{"compound": "O vacancy near the amorphous La2O3/amorphous HfO2 interface", "system": "1.3 Å into the amorphous HfO2 from interface 1, total charge +1, reaction: H in the O vacancy → the vacancy + H on a nearby anion", "method": "DFT (r2SCAN)", "remark": "one path at one site in one model; the products have a lower arrangement; not checked against measurements", "backward barrier [eV]": 0.42, "EFS − EIS [eV]": 2.07}